DFT results

## trigonal Ta2C in #164, (01-12) facet
DFT-r2SCAN results
electron work function: 4.2 eV

## Cs3Li2SiAs3 in C2/m
optB86b-vdW results
density: 4.32 g/cm³
formation energy with respect to competing phases: -7 meV/atom

## monoclinic Sc2Si2S7 in #14
DFT-r2SCAN results
elastic shear modulus: 37 GPa
Young's modulus E: 93 GPa

## trigonal Co2ZnSb in #164
DFT-r2SCAN results
total magnetic moment per atom: 0.0 μB/atom

## orthorhombic SrMgB2O5 in #61
DFT-HSE06 results
computed min. direct gap: 7.24 eV

## Zr3Se in P4/nmm
DFT-r2SCAN results
average volume per atom: 22 A^3/atom

## monoclinic AgInSi2O6 in #15
DFT-HSE06 results
computed min. direct gap: 3.82 eV
bandgap calculated with spin–orbit coupling (SOC): 3.70 eV
density: 5.17 g/cm³
formation energy with respect to competing phases: 28 meV/atom

## orthorhombic ThSnTe3 in #62
r²SCAN+rVV10 results
formation enthalpy: -0.9 eV per atom

## orthorhombic TiGeO4 in #65
DD-r²SCANH with spin-orbit coupling results
computed VBM–CBM gap: 3.4 eV

## hexagonal VS in #194
r²SCAN+rVV10 results
largest local moment: 2.19 Bohr magnetons
volume magnetization μ0M: 0.00 T
lowest energy among non-FM spin configurations, referenced to FM: -364 meV per magnetic atom

## tetragonal MgAl2O4 in #141
DFT-HSE06 results
computed min. direct gap: 7.08 eV

## tetragonal Zn2SnSiAs4 in #82, H in an interstitial position
r²SCAN+rVV10, against HSE06's band edges results
donor ionization energy ΔED from the conduction band edge: 0.69 eV
acceptor ionisation energy (EA − EV): 0.74 eV
depth of the deepest CTL from the closest band edge: 0.69 eV
formation energy of H_i⁺ at the VBM: 1.10 eV

## triclinic Tl3Sc5O12 in #1, (111) facet
DFT-r2SCAN results
specific surface energy: 0.9 J/m2

## AlVO4 in P-1
r²SCAN+U results
density: 3.33 g/cm³
formation energy with respect to competing phases: -34 meV/atom

## orthorhombic TlBa4In3O10 in #28, (011) facet
DFT-r2SCAN results
remark: may be polar
specific surface energy: 1.0 J/m2

## rhombohedral HfTaB2C in #166
DFT-r2SCAN results
density: 12.61 g/cm³
formation energy with respect to competing phases: -2 meV/atom
cohesive energy Ec: 7.79 eV per atom
density of states at the Fermi level: 0.13 per eV per atom